Relaxed structures from a DFT study of Mn on B's site at the P core of the 30° Shockley partial in BP (F-43m)

They can include metastable forms and reference structures, such as a clean host or a free molecule. Learned potentials proposed many of the starting structures, and made any amorphous part.

The host after the guest has left (288 B and 288 P atoms), relaxed in r2SCAN:
576
Lattice="17.1489 -15.7539 0.7958 16.2748 15.7539 -0.6512 0 0 12.8304" pbc="T T T"
P 10.007 7.537 -0.248
B 11.879 8.188 -0.156
B 22.997 8.196 -0.198
P 13.77 4.906 -0.102
P 19.338 4.91 -0.084
B 15.625 5.559 -0.082
B 21.176 5.573 -0.126
P 15.61 7.524 -0.095
P 21.158 7.527 -0.136
B 17.464 8.176 -0.091
P 17.472 10.14 -0.07
P 11.895 10.164 -0.137
B 13.77 10.806 -0.078
B 19.326 10.792 -0.089
P 17.547 2.288 -0.015
B 13.815 2.94 -0.048
B 19.381 2.949 -0.04
P 13.816 12.773 -0.014
P 19.36 12.756 -0.039
B 15.687 13.43 0.01
B 12.071 0.313 0.094
B 17.628 0.324 0.063
B 10.354 -2.33 0.244
B 21.471 -2.281 0.211
P 10.236 -0.374 0.165
P 23.421 -5.548 0.36
B 8.555 -4.96 0.382
B 25.292 -4.864 0.448
P 8.543 -3.001 0.38
P 25.296 -2.86 0.406
P 6.717 -5.617 0.468
B 4.941 -2.353 0.569
B 27.213 -2.253 0.728
P 5.079 -0.374 0.678
B 3.248 0.321 0.758
P 32.956 -0.337 0.926
P 3.378 2.303 0.948
B 31.146 0.336 0.971
B 5.273 2.942 1.019
P 27.371 -0.283 1.088
P 5.311 4.918 1.095
B 27.603 3.023 1.229
P 27.622 4.964 1.257
B 7.192 5.549 1.252
B 9.072 8.211 1.322
P 9.12 2.23 1.437
P 25.771 2.395 1.411
P 10.958 4.896 1.424
B 23.937 5.607 1.371
P 23.926 7.546 1.375
B 10.992 2.92 1.49
B 22.144 2.966 1.504
P 16.562 4.905 1.53
P 22.108 4.925 1.464
B 12.824 5.558 1.482
B 18.407 5.559 1.52
P 12.814 7.53 1.464
P 18.388 7.518 1.509
B 14.679 8.18 1.504
B 20.232 8.171 1.48
P 14.691 10.148 1.527
P 20.231 10.124 1.499
B 16.554 10.8 1.543
B 20.406 0.332 1.642
P 14.767 2.286 1.577
P 20.319 2.296 1.564
B 16.609 2.943 1.576
P 16.594 12.766 1.598
B 18.454 13.423 1.589
B 16.824 -12.77 1.746
P 13.044 -0.343 1.693
P 18.575 -0.33 1.673
P 24.078 -0.275 1.667
B 14.866 0.323 1.668
P 14.968 -13.433 1.753
P 16.869 -10.806 1.804
B 18.729 -10.153 1.822
P 18.747 -8.186 1.846
B 15.037 -7.53 1.842
P 15.023 -5.571 1.832
B 16.867 -4.914 1.821
P 11.294 -2.982 1.838
P 16.825 -2.951 1.775
B 13.117 -2.307 1.781
B 18.667 -2.294 1.772
B 9.278 0.279 1.775
B 13.189 -10.14 1.853
P 13.193 -8.186 1.87
B 20.61 -7.534 1.887
P 20.603 -5.564 1.871
B 11.324 -4.94 1.877
B 22.464 -4.901 1.929
P 22.433 -2.928 1.863
B 24.285 -2.233 1.921
P 24.356 -8.211 2.027
B 9.501 -7.566 1.951
P 9.495 -5.625 1.951
B 25.766 0.535 1.986
P 26.235 -5.55 2.096
B 5.796 -4.988 2.1
P 5.8 -3.047 2.146
B 7.625 -2.432 2.053
B 28.118 -4.922 2.251
P 28.156 -2.949 2.319
B 5.917 0.312 2.341
B 30.058 -2.314 2.394
P 2.288 -0.343 2.352
B 0.463 0.331 2.402
P 7.616 -0.539 2.454
P 30.245 -0.334 2.559
B 28.467 0.337 2.636
P 6.192 2.271 2.64
P 28.516 2.331 2.776
B 8.123 2.876 2.944
P 8.13 4.874 2.905
B 26.699 5.622 2.881
B 24.842 3.116 2.977
P 24.842 5.016 2.971
B 10.005 5.549 2.992
P 10.006 7.539 2.96
B 23.003 8.171 3.01
P 11.971 2.276 3.135
P 23.059 2.334 3.112
P 13.772 4.907 3.104
P 19.341 4.906 3.123
B 15.626 5.56 3.125
B 21.18 5.566 3.081
P 15.609 7.524 3.112
P 21.16 7.52 3.071
B 11.879 8.189 3.053
B 17.463 8.176 3.116
P 17.469 10.139 3.137
P 11.894 10.167 3.073
B 13.769 10.808 3.133
B 19.319 10.789 3.119
B 23.093 0.354 3.217
P 17.55 2.288 3.192
B 13.819 2.943 3.158
B 19.385 2.945 3.167
P 13.814 12.776 3.198
P 19.344 12.752 3.17
B 15.689 13.43 3.222
P 17.732 -13.438 3.333
P 15.8 -0.333 3.29
P 21.307 -0.317 3.28
B 12.127 0.313 3.281
B 17.636 0.324 3.27
B 14.076 -12.762 3.384
B 19.606 -12.78 3.357
P 14.104 -10.801 3.436
P 19.654 -10.813 3.424
B 15.953 -10.148 3.419
P 15.964 -8.186 3.441
B 17.816 -7.532 3.446
P 17.804 -5.568 3.434
B 14.09 -4.918 3.435
P 14.049 -2.957 3.392
P 19.615 -2.949 3.401
B 10.369 -2.346 3.447
B 15.883 -2.297 3.367
B 21.46 -2.28 3.422
P 10.335 -0.369 3.351
B 21.528 -10.17 3.485
P 10.425 -8.19 3.546
P 21.548 -8.192 3.506
B 12.267 -7.534 3.486
P 12.252 -5.58 3.477
B 19.657 -4.913 3.454
B 23.419 -7.539 3.598
P 23.423 -5.55 3.567
B 8.581 -5.031 3.583
P 8.582 -3.118 3.579
P 25.307 -2.873 3.608
P 6.725 -5.639 3.674
B 25.297 -4.871 3.653
B 4.907 -2.348 3.777
B 27.236 -2.266 3.918
P 4.96 -0.353 3.907
B 25.801 0.531 3.873
B 3.18 0.332 3.99
P 27.478 -0.297 4.187
P 32.958 -0.337 4.151
B 31.133 0.334 4.199
P 3.366 2.309 4.163
B 5.266 2.951 4.237
P 5.307 4.922 4.307
B 27.617 3.029 4.404
P 25.795 2.389 4.475
P 27.627 4.967 4.453
B 7.189 5.551 4.462
B 9.07 8.212 4.531
P 9.146 2.239 4.636
P 10.964 4.9 4.63
B 23.936 5.609 4.608
P 23.925 7.548 4.606
B 11.004 2.928 4.695
B 22.14 2.968 4.722
P 16.562 4.905 4.737
P 22.106 4.926 4.681
B 12.827 5.56 4.688
B 18.408 5.559 4.726
P 12.816 7.53 4.671
P 18.388 7.519 4.715
B 14.68 8.18 4.712
B 20.234 8.172 4.686
P 14.693 10.146 4.734
P 20.233 10.127 4.703
P 7.675 -0.543 4.802
P 24.182 -0.27 4.763
P 14.765 2.286 4.787
P 20.316 2.296 4.78
B 16.608 2.942 4.784
B 16.554 10.798 4.751
P 16.596 12.763 4.809
B 18.452 13.423 4.8
P 13.028 -0.343 4.917
P 18.569 -0.33 4.895
B 9.385 0.29 4.921
B 14.859 0.323 4.885
B 20.392 0.331 4.871
P 14.966 -13.434 4.966
B 16.825 -12.773 4.957
P 16.869 -10.808 5.013
B 18.73 -10.154 5.03
B 15.038 -7.53 5.049
P 15.023 -5.57 5.038
B 16.867 -4.914 5.028
P 16.824 -2.952 4.983
B 13.115 -2.307 4.994
B 18.665 -2.294 4.982
B 13.191 -10.138 5.056
P 13.194 -8.185 5.076
P 18.748 -8.186 5.054
B 20.611 -7.534 5.095
P 20.606 -5.561 5.077
B 11.322 -4.939 5.092
B 22.47 -4.897 5.135
P 11.291 -2.98 5.053
P 22.443 -2.92 5.066
B 24.308 -2.226 5.112
P 24.355 -8.21 5.237
B 9.5 -7.564 5.178
P 9.493 -5.622 5.182
B 7.651 -2.438 5.17
P 26.232 -5.548 5.306
B 5.801 -4.983 5.298
P 5.812 -3.039 5.331
B 28.113 -4.917 5.464
P 28.147 -2.939 5.535
B 6.028 0.294 5.483
B 30.043 -2.308 5.608
P 2.278 -0.344 5.577
B 0.469 0.332 5.622
P 30.163 -0.324 5.791
P 6.215 2.258 5.833
B 28.318 0.361 5.871
P 28.471 2.339 5.987
B 8.133 2.867 6.147
P 8.134 4.869 6.11
B 26.709 5.599 6.087
B 24.904 2.96 6.176
P 24.875 4.931 6.174
B 10.007 5.547 6.199
P 10.007 7.537 6.167
B 22.997 8.196 6.218
P 11.963 2.276 6.347
P 23.084 2.313 6.314
P 13.77 4.906 6.313
P 19.338 4.91 6.331
B 15.625 5.559 6.333
B 21.176 5.573 6.289
P 15.61 7.524 6.32
P 21.158 7.527 6.279
B 11.879 8.188 6.259
B 17.464 8.176 6.324
P 17.472 10.14 6.345
P 11.895 10.164 6.278
B 13.77 10.806 6.338
B 19.326 10.792 6.326
B 23.227 0.358 6.399
P 17.547 2.288 6.4
B 13.815 2.94 6.368
B 19.381 2.949 6.375
P 13.816 12.773 6.401
P 19.36 12.756 6.376
B 15.687 13.43 6.425
P 17.735 -13.438 6.544
P 15.802 -0.333 6.497
P 21.377 -0.319 6.468
B 12.071 0.313 6.509
B 17.628 0.324 6.478
B 14.055 -12.768 6.593
B 19.605 -12.775 6.569
P 14.096 -10.804 6.644
P 19.654 -10.81 6.634
B 15.949 -10.15 6.626
P 15.962 -8.186 6.648
P 17.805 -5.567 6.641
B 14.091 -4.921 6.642
P 14.051 -2.96 6.599
P 19.619 -2.946 6.606
B 15.884 -2.297 6.575
B 21.471 -2.281 6.627
P 10.236 -0.374 6.58
B 21.527 -10.166 6.695
P 21.547 -8.19 6.715
B 12.267 -7.542 6.693
B 17.816 -7.532 6.653
P 12.254 -5.586 6.684
B 19.659 -4.912 6.661
B 10.354 -2.33 6.659
P 10.428 -8.211 6.753
B 23.418 -7.537 6.806
P 23.421 -5.548 6.775
B 8.555 -4.96 6.797
P 8.543 -3 6.795
P 25.296 -2.86 6.821
P 6.717 -5.617 6.883
B 25.292 -4.864 6.864
B 4.941 -2.354 6.984
B 27.213 -2.253 7.143
P 5.08 -0.374 7.093
B 3.248 0.321 7.173
P 32.956 -0.337 7.341
B 31.146 0.336 7.386
P 3.378 2.303 7.363
B 5.273 2.942 7.435
P 27.371 -0.283 7.503
P 5.311 4.918 7.51
B 27.603 3.023 7.644
P 27.622 4.964 7.673
B 7.192 5.549 7.667
B 9.072 8.211 7.737
P 25.771 2.395 7.826
P 10.958 4.896 7.839
B 23.937 5.607 7.786
P 23.926 7.546 7.791
P 9.12 2.23 7.853
B 10.992 2.92 7.905
B 22.144 2.966 7.919
P 16.562 4.905 7.946
P 22.108 4.925 7.88
B 12.824 5.558 7.897
B 18.407 5.559 7.935
P 12.814 7.53 7.879
P 18.388 7.518 7.924
B 14.679 8.18 7.919
B 20.232 8.171 7.896
P 14.691 10.148 7.942
P 20.231 10.124 7.914
P 14.767 2.286 7.993
P 20.319 2.296 7.979
B 16.609 2.943 7.991
B 16.554 10.8 7.958
P 16.594 12.766 8.014
B 18.453 13.423 8.004
P 13.044 -0.342 8.108
P 18.575 -0.33 8.088
P 24.078 -0.275 8.082
B 14.866 0.323 8.083
B 20.406 0.332 8.057
P 14.968 -13.433 8.168
B 16.824 -12.77 8.161
P 16.869 -10.806 8.22
B 18.729 -10.153 8.238
P 15.023 -5.571 8.247
B 16.867 -4.914 8.236
P 16.825 -2.951 8.19
B 13.118 -2.306 8.196
B 18.667 -2.294 8.187
B 9.278 0.279 8.19
B 13.189 -10.14 8.268
P 13.193 -8.186 8.286
P 18.747 -8.186 8.262
B 15.037 -7.53 8.257
B 20.61 -7.534 8.303
P 20.603 -5.564 8.286
B 11.324 -4.94 8.293
B 22.464 -4.901 8.344
P 11.294 -2.981 8.253
P 22.433 -2.928 8.278
B 24.285 -2.233 8.336
P 24.356 -8.211 8.442
B 9.501 -7.566 8.366
P 9.495 -5.625 8.366
B 25.766 0.535 8.401
P 26.235 -5.55 8.511
B 5.796 -4.988 8.516
B 7.626 -2.432 8.468
P 5.8 -3.047 8.561
B 28.118 -4.922 8.667
P 28.156 -2.949 8.735
B 30.058 -2.314 8.809
P 2.289 -0.343 8.767
B 0.463 0.331 8.817
B 5.917 0.312 8.756
P 7.617 -0.539 8.87
P 30.245 -0.334 8.974
B 28.467 0.337 9.052
P 6.192 2.271 9.055
P 28.516 2.331 9.191
P 8.13 4.874 9.32
B 26.699 5.622 9.297
B 8.123 2.876 9.359
B 24.842 3.116 9.392
P 24.842 5.016 9.387
B 10.005 5.549 9.407
P 10.006 7.539 9.376
B 23.003 8.171 9.425
P 23.059 2.334 9.528
P 13.772 4.907 9.52
P 19.341 4.906 9.538
B 15.626 5.56 9.54
B 21.18 5.566 9.496
P 15.609 7.524 9.527
P 21.16 7.52 9.486
B 11.879 8.189 9.468
B 17.463 8.176 9.531
P 11.894 10.167 9.488
B 13.769 10.808 9.549
B 19.319 10.789 9.534
B 23.093 0.354 9.632
P 11.971 2.276 9.55
P 17.55 2.288 9.607
B 13.819 2.943 9.573
B 19.385 2.945 9.582
P 17.469 10.139 9.552
P 13.814 12.776 9.614
P 19.344 12.752 9.585
B 15.689 13.43 9.637
P 17.732 -13.438 9.749
P 15.8 -0.333 9.705
P 21.307 -0.317 9.695
B 12.127 0.313 9.696
B 17.636 0.324 9.685
B 14.076 -12.762 9.799
B 19.606 -12.78 9.772
P 19.654 -10.813 9.839
B 15.953 -10.148 9.834
P 17.804 -5.568 9.849
P 14.049 -2.957 9.807
P 19.615 -2.949 9.816
B 15.883 -2.297 9.782
B 21.46 -2.28 9.837
P 10.336 -0.369 9.766
P 14.104 -10.801 9.851
B 21.528 -10.17 9.9
P 15.964 -8.186 9.856
P 21.548 -8.192 9.921
B 12.267 -7.534 9.901
B 17.816 -7.532 9.861
P 12.252 -5.58 9.892
B 14.09 -4.918 9.85
B 19.657 -4.913 9.87
B 10.369 -2.346 9.863
P 10.425 -8.19 9.961
B 23.419 -7.54 10.013
P 23.423 -5.55 9.982
B 8.582 -5.031 9.999
P 8.582 -3.118 9.994
P 25.307 -2.873 10.023
P 6.725 -5.639 10.089
B 25.297 -4.871 10.068
B 4.907 -2.348 10.193
B 27.236 -2.266 10.333
P 4.96 -0.353 10.322
B 25.801 0.531 10.288
B 3.18 0.332 10.405
P 27.478 -0.297 10.603
P 32.958 -0.337 10.566
B 31.133 0.334 10.614
P 3.366 2.309 10.578
B 5.266 2.951 10.652
P 5.307 4.922 10.723
B 27.617 3.029 10.819
P 25.795 2.389 10.89
P 27.627 4.967 10.868
B 7.189 5.551 10.877
B 9.07 8.212 10.947
P 10.964 4.9 11.045
B 23.936 5.609 11.023
P 23.925 7.548 11.022
P 9.146 2.239 11.051
B 11.004 2.928 11.11
B 22.14 2.968 11.137
P 22.106 4.926 11.097
B 12.827 5.56 11.104
B 18.408 5.559 11.141
P 12.816 7.53 11.086
P 18.388 7.519 11.13
B 14.68 8.18 11.127
B 20.234 8.172 11.101
P 14.693 10.146 11.149
P 20.233 10.127 11.118
P 7.675 -0.543 11.219
P 24.182 -0.27 11.178
P 14.765 2.286 11.202
P 20.316 2.296 11.195
B 16.608 2.942 11.199
P 16.562 4.905 11.153
B 16.554 10.798 11.166
P 16.596 12.763 11.224
B 18.452 13.423 11.216
P 13.029 -0.344 11.332
P 18.569 -0.33 11.31
B 9.385 0.29 11.336
B 14.859 0.323 11.3
B 20.392 0.331 11.286
P 14.966 -13.434 11.381
B 16.825 -12.773 11.372
P 16.869 -10.808 11.428
B 18.73 -10.154 11.445
B 16.867 -4.914 11.444
P 16.824 -2.952 11.398
B 13.115 -2.307 11.409
B 18.665 -2.294 11.397
B 13.191 -10.138 11.471
P 13.194 -8.185 11.491
P 18.748 -8.186 11.469
B 15.038 -7.53 11.464
B 20.611 -7.534 11.51
P 15.023 -5.57 11.454
P 20.606 -5.561 11.492
B 11.322 -4.939 11.507
B 22.47 -4.897 11.55
P 11.291 -2.981 11.469
P 22.443 -2.92 11.481
B 24.308 -2.226 11.527
B 9.5 -7.564 11.593
P 9.493 -5.623 11.597
B 7.651 -2.439 11.585
P 24.355 -8.211 11.652
P 26.232 -5.548 11.721
B 5.801 -4.983 11.714
P 5.812 -3.039 11.746
B 28.113 -4.917 11.879
B 6.028 0.294 11.899
P 28.147 -2.939 11.951
B 30.043 -2.308 12.023
P 2.278 -0.344 11.992
B 0.469 0.331 12.037
P 30.163 -0.324 12.206
P 6.215 2.258 12.249
B 28.318 0.361 12.286
P 28.471 2.339 12.402
P 8.134 4.869 12.525
B 26.709 5.599 12.502
B 8.133 2.866 12.562
B 24.904 2.96 12.591
P 24.875 4.931 12.589
B 10.007 5.547 12.614
P 23.084 2.313 12.729
B 23.227 0.358 12.814
P 11.963 2.276 12.762
P 15.802 -0.333 12.912
P 21.377 -0.319 12.884
P 17.735 -13.438 12.959
B 14.055 -12.768 13.009
B 19.605 -12.775 12.985
P 19.654 -10.81 13.049
B 15.949 -10.15 13.041
P 14.051 -2.961 13.015
P 19.619 -2.946 13.022
B 15.884 -2.298 12.99
P 14.096 -10.804 13.059
B 21.527 -10.166 13.11
P 15.962 -8.186 13.063
P 21.547 -8.19 13.13
B 12.267 -7.542 13.108
B 17.816 -7.532 13.068
P 12.254 -5.586 13.099
P 17.805 -5.567 13.056
B 14.091 -4.921 13.057
B 19.659 -4.912 13.076
P 10.428 -8.211 13.168
B 23.418 -7.537 13.221
